When Sn substituting for Pb in Ti6Pb2O in P-3m1 (1 in 6) is calculated with r2SCAN meta-GGA, the substitution energy is -0.81 eV.